{"compound": "tetragonal BaTiO3(100) on top of Si(100)", "method": "r²SCAN+rVV10", "shortest distance across [Å]": 1.68}
{"compound": "ClLaTe", "space_group": "P4/nmm, no. 129", "method": "r²SCAN+SOC", "remark": "The undoped crystal's own electrons and holes change the coefficient by 10 μV/K or more up to 10¹⁹ per cm³ at 900 K, and the second set's often at heavier doping and lower temperature too. Those values hang on the gap, and on giving electrons and holes the same relaxation time. r2SCAN usually makes a gap too narrow. HSE06 gives these bands a gap of 0.89 eV", "undoped conductivity over relaxation time (300 K) [×10¹⁸ per Ω m s]": 1.8e-06}